According to r2SCAN+rVV10//rev-vdW-DF2, RhCl₃* → RhCl₂* + Cl* on Rh(111) already carrying 23.8 × 10¹⁴ B adatoms/cm² (surface cell area 1.01 nm²) (remark: the same calculation in rev-vdW-DF2 missed its lab check on clean surfaces' barriers; the surface itself rearranges; the layer rearranges into a lower form than its reference; an adsorbed state may be short-lived; it may split as it lands; the layer has a lower arrangement that the search missed; the saddle has no imaginary mode on a rigid slab; counts from the reactant's rearranged layer; the saddle is mainly another motion than the bond's breaking; the slab's lower magnetic state isn't used) has a reaction barrier measured from the adsorbed reactant of 0.02 eV.
At the optB88-vdW//rev-vdW-DF2 level, the reaction AlH₃(N(CH₃)₃)* → AlH₂(N(CH₃)₃)* + H* on a molybdenum (110) surface precovered with 10.7 F nm⁻² (surface cell area 1.12 nm²) (remark: the same calculation in rev-vdW-DF2 missed its lab check on clean surfaces' barriers; the layer rearranges into a higher form than its reference, and a lower one may exist; an adsorbed state may be short-lived; it may split as it lands; the layer has a lower arrangement that the search missed) shows a reaction barrier measured from the adsorbed reactant of 0.13 eV.
According to optB88-vdW//rev-vdW-DF2, the reaction Ru(cymene)(tmm)* → Ru(cyclo[C(C(CH3)2)CHCHC(CH3)CHCH])(tmm)* + H* on Ru(0001) precovered with 7.5 CO per nm² (1.59 nm² cell, cymene: p-cymene, tmm: trimethylenemethane) (remark: the same calculation in rev-vdW-DF2 missed its lab check on clean surfaces' barriers; the barrier may be far too high, as the path may not begin at the reactant's lowest pose) has a reaction barrier measured from the adsorbed reactant of 1.10 eV and a coverage-induced shift of the transition-state energy from its clean-surface value, both relative to the gas phase of 0.71 eV.